First-principles data

Rb3K3BaHfNb6O21 (space group P1) by r²SCAN -> total magnetic moment per atom 0.00 μB/atom
Tl3Pt2Ir3Te10 (space group C2/m) by r²SCAN -> total magnetic moment per atom 0.00 μB/atom
alpha-cobaltous sulfate by r²SCAN+U -> total magnetic moment per atom 0.00 μB/atom
Li4H (space group R-3m) by r²SCAN -> total magnetic moment per atom 0.00 μB/atom
Lu4SiAsSe2 (space group P2/m) by r²SCAN -> total magnetic moment per atom 0.00 μB/atom
TcIrSi3 (space group P-4c2) by r²SCAN -> total magnetic moment per atom 0.00 μB/atom
Sr2PbTi4SnO12 (space group Pmm2) by r²SCAN -> total magnetic moment per atom 0.00 μB/atom
NbVZn4Ga2 (space group P4/mmm) by r²SCAN -> total magnetic moment per atom 0.00 μB/atom
Cu2V2O7 (space group Fdd2) by r²SCAN+U -> total magnetic moment per atom 0.00 μB/atom
half-Heusler NbCoSb (space group F-43m) by r²SCAN -> total magnetic moment per atom 0.33 μB/atom
Hf2Nb5Tc (space group Pmm2) by r²SCAN -> total magnetic moment per atom 0.00 μB/atom
Co2PtAl3 (space group P-3m1) by r²SCAN (remark: the magnetic order is undecided) -> total magnetic moment per atom 0.00 μB/atom
La2RuIrB2 (space group P2_1) by PBEsol -> total magnetic moment per atom 0.00 μB/atom
krutaite (copper diselenide) by r²SCAN -> total magnetic moment per atom 0.00 μB/atom
NiCuAl4 (space group P4/mmm) by r²SCAN -> total magnetic moment per atom 0.00 μB/atom
LiVRuSi (space group P4/nmm) by r²SCAN -> total magnetic moment per atom 0.00 μB/atom